Simulation summary

CsKTl2Se4 (I422), I422 order with 33% unlike pairs by PBEsol+D3 (remark: doubtful: it includes the strain energy of another functional's geometry) => energy measured from that of the I422 ordering with an unlike-pair fraction of 100% -6.180 meV per atom